Computed values

Q: What does PBEsol give for Zr4GeC2As (P-6m2)?
A: The bulk modulus is 162 GPa.

Q: What does PET-OMAD-S (machine-learned potential) give for GaAsO₄ (No. 82)?
A: The bulk modulus is 24 GPa.

Q: What does PBEsol give for Ba2MgSbO6 (Fm-3m)?
A: The bulk modulus is 120 GPa.

Task: estimate the PBEsol result for Ba₃La₄S₉ (No. 146).
Answer: bulk modulus 51 GPa

Task: estimate the SevenNet-l3i5+D3(BJ) (machine-learned potential) result for AgHgPTe4 (Pc).
Answer: bulk modulus 34 GPa

Task: estimate the PBEsol result for LuH₂S₂Cl (No. 11).
Answer: bulk modulus 25 GPa

Q: What does PBEsol give for LuPt2Al3 (P6/mmm)?
A: The bulk modulus is 144 GPa.

Q: What does PBEsol give for CaSnTe2 (P4/mmm)?
A: The bulk modulus is 45 GPa.

Task: estimate the PET-OMat-S (machine-learned potential) result for RbScGeBr₅Cl (No. 1).
Answer: bulk modulus 12 GPa

Task: estimate the PET-OMAD-S+D3(BJ) (machine-learned potential) result for HfSe₂Br₂ (No. 2).
Answer: bulk modulus 31 GPa

Q: What does PET-OMAD-S (machine-learned potential) give for TiSi₄C₅ (No. 119)?
A: The bulk modulus is 200 GPa.

Task: estimate the MACE-MPA-0 (machine-learned potential) result for CaFe₂SiP (No. 107).
Answer: bulk modulus 112 GPa